RuLaBa2O6 (P-1) was studied in vdW-DF-cx, where its magnetization M equals 0.30 μB/atom.

Within DFT (PBEsol), Al2CoRu (P4/mmm) is found to have a second-order elastic constant C13 of 144.3 GPa, a second-order elastic constant C33 of 342.4 GPa, a second-order elastic constant C44 of 134.2 GPa, a Voigt-Reuss-Hill Poisson ratio ν_VRH of 0.258, a longitudinal wave speed cL in a polycrystal of 7.060 km s⁻¹ and a speed of sound (shear waves, polycrystal) of 4.031 km s⁻¹.